First-principles data

compound; symmetry; method; result
UTlK2S4; P2/m; r²SCAN+rVV10; "convex hull distance ΔE_hull 26 meV per atom; cohesive energy per atom 4.20 eV atom⁻¹; density 4.82 g/cc; formation energy per atom including spin-orbit coupling -1.380 eV atom⁻¹"
MoBaKF6; P-31c; r²SCAN+U shifted to the HSE06 gap; "n(E ⊥ c) at 589 nm 1.56; n (E ∥ c, λ = 589 nm) 1.53"
GaZn4Ca2Ge3; P-4m2; r2SCAN; "⟨q_Bader⟩(Ca) 1.41 e; ⟨q_Bader⟩(Zn) 0.01 e; ⟨q_Bader⟩(Ga) -0.23 e; ⟨q_Bader⟩(Ge) -0.88 e"
CaNbSbO6; P-31c; r2SCAN; "mean Bader basin volume V_Bader of Ca 12.6 Å³; mean Bader basin volume V_Bader of Nb 9.0 Å³; mean Bader basin volume V_Bader of Sb 8.9 Å³; mean Bader basin volume V_Bader of O 15.0 Å³"
Y3PdCu2Al3; P-62m; r2SCAN; "Vzz(Cu) 3.85 ×10²¹ V/m²; ηQ(Cu) 0.00; Cu quadrupolar coupling magnitude 20.5 MHz; maximum copper nuclear quadrupole resonance (NQR) frequency 10.2 MHz; Vzz(Al) -1.01 ×10²¹ V/m²; ηQ(Al) 0.08"
Y2Ir2In3; C2/m; r2SCAN; compression modulus 106 GPa
ReNa2KCs2O6; C2/m; r2SCAN; "convex hull distance ΔE_hull 48 meV per atom; cohesive energy per atom 4.20 eV atom⁻¹; density 4.70 g/cc; formation energy per atom including spin-orbit coupling -1.786 eV atom⁻¹"
YNiSb; F-43m; r2SCAN; "dNN(Ni–Sb) 2.74 Å; dNN(Y–Ni) 2.74 Å"
KNbOCl4; C2; HSE06; "computed minimum direct band gap 3.69 eV; computed band gap including spin-orbit coupling 3.67 eV"
Cu4HfSc2Si4; Immm; r2SCAN; "Vzz(Sc) 1.30 ×10²¹ V/m²; ηQ(Sc) 0.07; Sc quadrupolar coupling magnitude 6.92 MHz; maximum scandium nuclear quadrupole resonance (NQR) frequency 1.48 MHz; Vzz(Hf) 9.22 ×10²¹ V/m²; ηQ(Hf) 0.07"
AuPd4B; C2/c; r2SCAN; "mean Bader basin volume V_Bader of Pd 15.4 Å³; mean Bader basin volume V_Bader of Au 18.2 Å³; mean Bader basin volume V_Bader of B 5.8 Å³"
TiLa3Se6; Cmc21; r²SCAN+rVV10 shifted to the HSE06 gap; "computed onset energy in excess of the band gap Eg 0.14 eV; photon energy hν at the 10 per micron onset of direct absorption 1.81 eV; linear absorption coefficient (direct transitions, 589 nm) 4.8 per μm; η_max of an ideal 0.5 μm thick solar cell (direct transitions only) 23.9 %"
NbNiPd; Pmmn; r2SCAN; "L* value 79; CIELAB red-green coordinate a* 1; CIE 1976 b* coordinate 0.00; chroma C* 1"
C8H6CuN3; P21/c; r²SCAN+rVV10; "H 1s orbital occupancy per atom 0.7; centroid of the occupied H 1s PDOS (E_VBM = 0) -7.41 eV"
GaRhCu2; F-43m; r2SCAN; "mean Bader basin volume V_Bader of Cu 11.3 Å³; mean Bader basin volume V_Bader of Rh 16.4 Å³; mean Bader basin volume V_Bader of Ga 11.7 Å³"
TlBiCuCl6; C2; r²SCAN+U+rVV10; ΔEf -0.99 eV atom⁻¹